Y₃Al₅O₁₂(100)/CaSe(100) by r²SCAN+rVV10 with HSE06 band edges -> band offset VBM(Y₃Al₅O₁₂) − VBM(CaSe) -2.81 eV, band offset CBM(Y₃Al₅O₁₂) − CBM(CaSe) 0.59 eV
I4/mmm Ba2ZrS4(110) on R-3m RbSmO2(10-14) by r²SCAN+rVV10 with HSE06 band edges (remark: 4f levels left out) -> band offset VBM(Ba₂ZrS₄) − VBM(RbSmO₂) 1.03 eV, band offset CBM(Ba₂ZrS₄) − CBM(RbSmO₂) -2.49 eV
CuGaSe₂(110)/InGaP₂(112) [zincblende (110)], fit 2 by r²SCAN+rVV10 with HSE06 band edges (remark: not checked against measurements) -> band offset VBM(CuGaSe₂) − VBM(InGaP₂) 0.10 eV, band offset CBM(CuGaSe₂) − CBM(InGaP₂) -0.31 eV
P42/mnm SnO2(110) on Fm-3m Mg2Ge(110) by r²SCAN+rVV10 with HSE06 band edges -> band offset VBM(SnO₂) − VBM(Mg₂Ge) -3.53 eV, band offset CBM(SnO₂) − CBM(Mg₂Ge) -1.10 eV
AgInS₂(110)/AgGaSe₂(110), fit 3 by r²SCAN+rVV10 (remark: this method missed its lab check) -> band offset VBM(AgInS₂) − VBM(AgGaSe₂) -0.36 eV, band offset CBM(AgInS₂) − CBM(AgGaSe₂) -0.39 eV
WSe₂(0001)/AlGaAs₂(112) [zincblende (110)] by r²SCAN+rVV10 with HSE06 band edges -> band offset VBM(WSe₂) − VBM(AlGaAs₂) 0.42 eV, band offset CBM(WSe₂) − CBM(AlGaAs₂) 0.08 eV
AlAs(110)/Mg₂Ge(111) by r²SCAN+rVV10 with HSE06 band edges -> band offset VBM(AlAs) − VBM(Mg₂Ge) -0.80 eV, band offset CBM(AlAs) − CBM(Mg₂Ge) 0.76 eV
hexagonal GaN(101̄0)/MgO₂H₂(0001) by r²SCAN+rVV10 with HSE06 band edges -> band offset VBM(GaN) − VBM(MgO₂H₂) 2.89 eV, band offset CBM(GaN) − CBM(MgO₂H₂) -0.46 eV
PbZrO₃(001)/Sb₂S₃(100) by r²SCAN+rVV10 with HSE06 band edges -> band offset VBM(PbZrO₃) − VBM(Sb₂S₃) -0.56 eV, band offset CBM(PbZrO₃) − CBM(Sb₂S₃) 1.19 eV
ZnWO₄(010)/Ca₂Ge(100) by r²SCAN+rVV10 with HSE06 band edges -> band offset VBM(ZnWO₄) − VBM(Ca₂Ge) -4.17 eV, band offset CBM(ZnWO₄) − CBM(Ca₂Ge) -0.51 eV
KErS₂(0001)/Ag₃AsS₄(010) by r²SCAN+rVV10 with HSE06 band edges (remark: 4f levels left out) -> band offset VBM(KErS₂) − VBM(Ag₃AsS₄) 1.18 eV, band offset CBM(KErS₂) − CBM(Ag₃AsS₄) 2.79 eV
cubic ZnS(100)/TiP₂S₆(100) by r²SCAN+rVV10 with HSE06 band edges -> band offset VBM(ZnS) − VBM(TiP₂S₆) 1.27 eV, band offset CBM(ZnS) − CBM(TiP₂S₆) 2.35 eV
tetragonal ZrO₂(101)/NaRhO₂(0001) by r²SCAN+rVV10 with HSE06 band edges -> band offset VBM(ZrO₂) − VBM(NaRhO₂) -4.26 eV, band offset CBM(ZrO₂) − CBM(NaRhO₂) -1.81 eV
CuAlSe₂(101)/ZnSiAs₂(101), fit 2 by r²SCAN+rVV10 with HSE06 band edges (remark: this method missed its lab check) -> band offset VBM(CuAlSe₂) − VBM(ZnSiAs₂) -1.03 eV, band offset CBM(CuAlSe₂) − CBM(ZnSiAs₂) -0.41 eV
tetragonal HfO₂(101)/Bi₂Te₂S(0001) by r²SCAN+rVV10 with HSE06 band edges -> band offset VBM(HfO₂) − VBM(Bi₂Te₂S) -2.62 eV
I-42m Cu2CdSiTe4(001) on P3121 Te(10-10) by r²SCAN+rVV10 with HSE06 band edges -> band offset VBM(Cu₂CdSiTe₄) − VBM(Te) 0.15 eV, band offset CBM(Cu₂CdSiTe₄) − CBM(Te) 0.87 eV
cubic C(111)/cubic GeTe(100) by r²SCAN+rVV10 with HSE06 band edges -> band offset VBM(C) − VBM(GeTe) -1.00 eV, band offset CBM(C) − CBM(GeTe) 4.03 eV
CuInTe₂(110)/cubic CdSe(110) by r²SCAN+rVV10 with dielectric-dependent hybrid r²SCAN band edges -> band offset VBM(CuInTe₂) − VBM(CdSe) 1.35 eV
F-43m InP(110) on I-42d CuAlTe2(110) by r²SCAN+rVV10 with HSE06 band edges -> band offset VBM(InP) − VBM(CuAlTe₂) -0.41 eV
SrO(100)/ZnSe(100) by r²SCAN+rVV10 with HSE06 band edges -> band offset VBM(SrO) − VBM(ZnSe) -1.42 eV, band offset CBM(SrO) − CBM(ZnSe) 1.01 eV
Al₅C₃N(0001)/Pd₃P₂S₈(0001) by r²SCAN+rVV10 with HSE06 band edges -> band offset VBM(Al₅C₃N) − VBM(Pd₃P₂S₈) 1.43 eV, band offset CBM(Al₅C₃N) − CBM(Pd₃P₂S₈) 1.21 eV
Cu₃VSe₄(110)/Ca₂SnO₄(010) by r²SCAN+rVV10 with HSE06 band edges -> band offset VBM(Cu₃VSe₄) − VBM(Ca₂SnO₄) 2.19 eV, band offset CBM(Cu₃VSe₄) − CBM(Ca₂SnO₄) -0.59 eV
I41/amd NbBO4(100) on Fm-3m ZrO2(111) by r²SCAN+rVV10 with HSE06 band edges -> band offset VBM(NbBO₄) − VBM(ZrO₂) -0.20 eV, band offset CBM(NbBO₄) − CBM(ZrO₂) -0.89 eV
MgSiAs₂(001)/CdSnP₂(100) by r²SCAN+rVV10 with HSE06 band edges (remark: not checked against measurements) -> band offset VBM(MgSiAs₂) − VBM(CdSnP₂) 0.01 eV, band offset CBM(MgSiAs₂) − CBM(CdSnP₂) 0.57 eV